Calculated properties

β-Si₃N₄(0001) with surface densities of 6.0 nm⁻² for NH₂ and 6.0 nm⁻² for NH, band of the bend of NH bonded to two Si (mixed with the antisymmetric Si-N stretch of NH bonded to two Si; the 2nd highest in wavenumber of 3 such; one mode per cell) at the reacting site after the step N-H* + HfBr4 → N-HfBr3* + HBr, in-plane cell area of 1.5 nm²
functional: r²SCAN+rVV10
remark: such values missed their lab check in r2SCAN+rVV10; the product may have lower forms
harmonic wavenumber: 1159 cm-1
harmonic wavenumber with D in place of H: 1006 cm-1

wurtzite Al0.75Sc0.25N with Hf on 4.17% of the cation sites and C on 4.17% of the anion sites, stress-free, one quasi-random Al34Sc12Hf2C2N46 cell, lowest unconstrained path found for polarization reversal in 48 formula units
functional: r²SCAN+rVV10
remark: not checked against measurements
switching barrier: 62.3 meV per formula unit

amorphous In-Ga-Zn oxide (In:Ga:Zn = 2:3:1), O atom (bonded to 1 In and 2 Ga at 1.86 to 2.17 Å), defect-free, quenched sample 6
functional: r²SCAN
remark: such values missed their lab check; a learned potential made the glass; the sign means little, as η is near 1
quadrupole coupling C_Q of ¹⁷O: 5.70 MHz
field-gradient asymmetry η: 0.90

wurtzite InN (P63mc), Hf on In's site, charge +1, no free-carrier scattering, 1e20 defects/cm³, averaged over directions
functional: r²SCAN + T-matrix and Boltzmann transport
remark: this method missed its lab check on dopants that give free carriers; the defect's scattering is probably a little low
lattice thermal conductivity at 300 K (free paths limited by boundaries to 20 nm): 11.7 W/(m K)
lattice thermal conductivity at 300 K (free paths limited by boundaries to 100 nm): 31.0 W/(m K)
lattice thermal conductivity at 300 K (free paths limited by boundaries to 1000 nm): 64.5 W/(m K)

chlorine interstitial defect in a-In-Ga-O, In/Ga = 1/1, mean over sites, Fermi level at the conduction band minimum, against ½Cl₂
functional: DD-PBE0
remark: a learned potential made the glass; not checked against measurements
formation energy (charge -1): -0.91 eV

amorphous InGaZnO_x (In/Ga/Zn molar ratio 2/1/3), In atom (bonded to 5 O at 2.10 to 2.19 Å), no defects, quench #7
functional: r²SCAN
remark: such values missed their lab check, which had only other elements; a learned potential made the glass
quadrupole coupling C_Q of ¹¹⁵In: 259 MHz
field-gradient asymmetry η: 0.51

Ti(CH3)Cp2 adsorbed on Si/Ti-terminated C54-TiSi2(131) (axes a < b < c)
functional: rev-vdW-DF2
remark: an adsorbate's ring lies on the surface, and has nearly left its metal
Ti-H bond length within the adsorbate: 2.07 Å

gaseous C6H5Br, name: bromobenzene
functional: binary-encounter-Bethe (BEB) theory on G0W0 levels//ωB97X-D3(BJ)
remark: not checked against measurements
total electron-impact ionization cross section at 70 eV: 17.9 Å²
total electron-impact ionization cross section at 100 eV: 17.1 Å²
total electron-impact ionization cross section at 200 eV: 13.3 Å²
total electron-impact ionization cross section at 500 eV: 7.68 Å²
total electron-impact ionization cross section at 1000 eV: 4.62 Å²

MgZnO₂ (Pmc2₁) with 6.25% Sn substitution for Mg (1.3×10²¹ cm⁻³), neutral dopants arranged periodically in an ordered alloy, fixed undoped r2SCAN cell, without spin-orbit interaction
functional: LAK on r²SCAN geometries
remark: not checked against measurements
theoretical mean energy of the lowest impurity band in the gap (above the valence band edge): 0.09 eV
theoretical bottom of the lowest impurity band in the gap (above the valence band edge): 0.05 eV
theoretical top of the lowest impurity band in the gap (above the valence band edge): 0.13 eV
filling of the lowest impurity band in the gap: 100 %
share on Sn of the lowest impurity band in the gap: 0.0 %
share on Sn's neighbors of the lowest impurity band in the gap: 20 %

Ni/Si-terminated NiSi(111) with one Ni atom 1.7 Å below the surface replaced by Sc, b < a < c setting, Sc relaxes off-site
functional: RPBE on rescaled rev-vdW-DF2 geometries
remark: the same calculation in rev-vdW-DF2 missed its lab check on pure metals; a host atom moved far off its site; metastable, as a structure with a displaced host atom lies lower
substitution energy (Sc taken from solid Sc, Ni returned to ferromagnetic solid Ni): 0.45 eV

TaC (tantalum carbide) (Fm3̄m), solute Nb atoms, rich limits from the elemental reference phases or the onset of spontaneous vacancy formation, neglecting secondary compound phases
functional: PBEsol on r²SCAN geometries
remark: not checked against measurements
equilibrium activation energy of diffusion as an interstitial, from its most stable site (Ta-rich): 13.16 eV
equilibrium activation energy of diffusion as an interstitial, from its most stable site (C-rich): 13.59 eV

amorphous InGaZnO4 of low density (5.24 g/cm³), H atom (neighbours Zn at 1.56 Å (which has 2 O), Zn at 1.99 Å (4 O); nearest O at 2.50 and 2.64 Å) at an O vacancy with one H 2.5 Å away (charge 0; as H on metal; the missing O was bonded to 1 Ga and 2 Zn; the metals nearest to the vacant site are Ga at 1.7 Å, Zn at 1.8 Å, Zn at 2.2 Å, Ga at 3.5 Å and Zn at 3.6 Å)
functional: r²SCAN
remark: a learned potential made the glass; this form is never the stable one in HSE06
net s spin on the atom (in its PAW sphere): 0.019 electrons

amorphous Ga-Zn oxide (Ga:Zn = 5:1), O atom (bonded to 3 Ga; 2.53 Å from the defect) at interstitial H (charge -1; as H on metal; nearest metals Ga at 1.6 Å, Ga at 1.6 Å, Ga at 2.9 Å, Ga at 3.0 Å and Ga at 3.3 Å)
functional: r²SCAN
remark: not checked against measurements; a learned potential made the glass; usually not the lowest form at this charge; without the cell's charged background, about 0.2 eV higher per unit of positive charge; with the core hole its sign may differ
initial-state O 1s binding-energy shift (relative to its element's mean in the defect-free film): -0.06 eV
initial-state O 1s binding-energy shift (relative to the same atom without the defect): 0.07 eV

monoclinic hafnium oxide, Hg_{Hf}, charge -1, spin 1/2, about C1 symmetry, nucleus: O with 2 Hf at 2.06 to 2.08 Å and 1 Hg at 2.21 Å, with the most spin
functional: r²SCAN on HSE06 geometries
remark: in a test radical the isotropic part was over 25% off the all-electron value
isotropic ¹⁷O hyperfine coupling a: -62.9 MHz
axial ¹⁷O hyperfine coupling b (A∥ = a + 2b): -50.8 MHz

NbSi₂ (niobium disilicide) (P6₂22), Ir diffusion via vacancies, substitutional on the Si site, paired with V_Si
functional: optB86b-vdW on r²SCAN geometries
remark: the same calculation in r2SCAN missed its lab check
activation energy of diffusion at a fixed vacancy concentration: 0.38 eV

hydrolysis of SiF₃–NHCH₃ (a cluster mimicking SiCN) at the Si–N bond promoted by H₃PO₄(aq), microsolvated by 3 extra waters, 1 mol/L etchant, associative route
functional: LC-ωPBE-D3(BJ)/SMD//B3LYP-D4
remark: this method missed its lab check
Gibbs energy of the reactant complex relative to the separated reactants (25 °C): 30.0 kJ/mol
Gibbs energy of the first intermediate relative to the separated reactants (adduct, 25 °C): 2.8 kJ/mol
Gibbs energy of the second transition state relative to the separated reactants (2 H transfers, 25 °C): 15.5 kJ/mol
Gibbs energy of the second intermediate relative to the separated reactants (adduct, 25 °C): -52.2 kJ/mol
Gibbs energy of the third transition state relative to the separated reactants (Si-O forms, 25 °C): -29.9 kJ/mol
Gibbs energy of the third intermediate relative to the separated reactants (adduct, 25 °C): -68.6 kJ/mol

TaB₂ (tantalum diboride) (P6/mmm), Si_{B}
functional: r²SCAN
Bader charge of Si: 0.99 e
magnetic moment of Si: 0 μB
relaxation volume: 9.0 Å³
shortest Si-B distance: 1.93 Å

amorphous InGaZnO_x (In/Ga/Zn molar ratio 1/2/1), O atom (bonded to 1 In, 1 Ga and 1 Zn; 2.75 Å from the defect) at an O vacancy holding one H (charge +1; as H on metal; the missing O was bonded to 1 In and 2 Ga; nearest metals Ga at 1.8 Å, In at 2.3 Å, Zn at 2.8 Å, Zn at 2.8 Å and Zn at 3.1 Å)
functional: LAK on r²SCAN geometries
remark: such values missed their lab check; a learned potential made the glass
quadrupole coupling C_Q of ¹⁷O: 4.90 MHz

non-crystalline In-Zn oxide of metal composition In:Zn = 1:5, O atom (neighbours Zn at 1.94 Å (which has 4 O), Zn at 2.02 Å (4 O), Zn at 2.10 Å (4 O), In at 2.11 Å (5 O)), quenched, defect-free, sample ID 3, 1 eV broadening applied, energy calibrant: measured ZnO peak
functional: r²SCAN with half a core hole
remark: not checked against measurements; a learned potential made the glass
peak cross-section of the O K-edge absorption (1st of 3 peaks): 0.70 Mb
peak cross-section of the O K-edge absorption (2nd of 3 peaks): 0.75 Mb
peak cross-section of the O K-edge absorption (3rd of 3 peaks): 1.19 Mb

amorphous form of HfAl₂O₅
functional: HSE06 on r²SCAN+rVV10 cells
remark: a learned potential made the glass
theoretical gap with tail states: 5.89 eV

reaction Cu(hfac)(cod)* → Cu(cod)* + hfac* on Al-terminated θ-CuAl2(001) precovered with 21.9 Cu per nm², 1.83 nm² cell, cod: 1,5-cyclooctadiene, hfac: hexafluoroacetylacetonate
functional: RPBE//rev-vdW-DF2
remark: the surface itself rearranges; the layer rearranges into a lower form than its reference; an adsorbed state may be short-lived; it may split as it lands; the saddle has no imaginary mode on a rigid slab; counts from the reactant's rearranged layer; the layer is metastable; an earlier saddle may be higher; the reactant is unbound in this method, so this means little
activation barrier from the adsorbed reactant: 0.25 eV

polar o-HfO₂ co-doped with cation-site Gd (12.5%) and anion-site F (6.25%), zero stress, one Hf₂₈Gd₄O₆₀F₄ SQS supercell, best unconstrained minimum-energy path found for switching 32 f.u.
functional: r²SCAN+rVV10
remark: 4f levels left out
volume per cation site (at the transition state): 33.99 Å³
theoretical band gap (at the transition state): 4.83 eV

Ru replacing Sc at the coincidence-site interface joining the (111) face of Al₃Sc to a graphene bilayer, most stable solute position, coverage one atom per 0.87 nm², 3:16 matching of surface cells, rotation 30°, graphene strain 1.8% and 1.8%
functional: r²SCAN+rVV10
remark: an idealized interface, with no sites tried inside the graphene
shortest Ru-Al distance from the solute: 2.53 Å
Bader charge of the Ru solute: -2.66 e
Voronoi volume of the Ru solute: 18.8 Å³

corundum (alumina), Be_{Al}, total spin moment of 1 μB in the 0 charge state and 0 μB in the -1 charge state
functional: HISS + one-dimensional multiphonon theory with HSE06 coupling
remark: from an extrapolated curve; near or past the s-wave limit, so it only shows fast capture; such values missed their lab check badly, and real capture can be far faster
direct multiphonon capture cross-section at 300 K (hole capture at charge -1): 1.6e-13 cm²